1. 2H-AlN, Sc-B pair (Sc_Al–B_Al), charge +1, spin 1/2, about Cs symmetry, nucleus: Al with 4 N at 1.87 to 1.93 Å, 1.93 Å from the atom with the most spin: DD-PBE0 on HSE06 geometries aluminum-27 nuclear quadrupole coupling eQV_zz/h 6.26 MHz, atomic spin population (Voronoi partitioning) 0.001 electrons
2. corundum (Al2O3), W interstitial defect (W_i), charge +2, spin 1, about S6 symmetry, nucleus: Al with 6 O at 1.81 to 2.00 Å, 2.89 Å from the atom with the most spin, mean of 6 alike: hybrid DFT (HSE06) aluminum-27 nuclear quadrupole coupling eQV_zz/h -2.80 MHz, η 0.89, atomic spin population (Voronoi partitioning) 0.005 electrons, integrated s spin density inside the atomic PAW sphere 0.001 electrons, d-projected spin magnetization within the atom's PAW sphere 0.001 electrons